formula	symmetry	method	single-crystal elastic constant C44 [GPa]	polycrystalline Poisson's ratio ν (Hill average)	longitudinal sound speed in the polycrystalline material [km/s]	aggregate shear-wave velocity V$_{S}$ [km/s]	elastic Debye temperature θ$_{D}$ [K]
AgTiPt6	P4/mmm	PET-MAD-S 1.6 (machine-learned potential)	77.47	0.332	3.989	1.999	268.6
uranium germanide (UGe$_{3}$)	Pm$\bar{3}$m, #221	GGA-PBEsol	94.29	0.246	4.616	2.677	339.0